First-principles data

| formula | system | functional | remark | result |
|---|---|---|---|---|
| amorphous InGaZnO4 of low density (5.24 g/cm³) | Ga atom (bonded to 4 O; 3.87 Å from the defect) at an O vacancy holding two H (charge 0; as two H on metals; the missing O was bonded to 2 In and 2 Zn; nearest metals In at 1.9 Å, In at 2.2 Å, Zn at 2.3 Å, Zn at 2.3 Å and Ga at 3.4 Å) | r2SCAN meta-GGA | such values missed their lab check; a learned potential made the glass | ⁷¹Ga quadrupole coupling constant (C_Q) 18.3 MHz; quadrupole asymmetry parameter η 0.69 |
| H loss from cyclo[C(CHCH3)CCHCHCH]* to the surface, giving cyclo[C(CCH3)CCHCHCH]* + H*, on Ni/Si-terminated NiSi(111) | - | harmonic transition-state theory on RPBE//rev-vdW-DF2 | - | log10 of the rate constant of the forward reaction in s⁻¹ at 200 °C 4.5; log10 of the rate constant of the forward reaction in s⁻¹ at 300 °C 6.2; log10 of the rate constant of the forward reaction in s⁻¹ at 400 °C 7.4; log10 of the reverse reaction rate per site in s⁻¹ at unit coverages and 300 °C 5.0 |
| CH3CH(CH3)NCHCO adsorbed on Ni(111) | - | rev-vdW-DF2 | this method missed its lab check | formation energy w.r.t. CH4(g) + NH3(g) + H2O(g) + H2(g) 4.46 eV |
| tetragonal (P42/nmc) Hf0.5Zr0.5O2 with Sc on 6.25% of the cation sites and compensating vacancies on 1.56% of the O sites | clamped to the polar phase's (001) plane at -3% biaxial strain, in its own lowest orientation, one quasi-random Hf15Zr15Sc2O63 cell | r2SCAN+rVV10 | - | density 8.249 g/cc; effective polar phonon frequency 223 cm^-1 |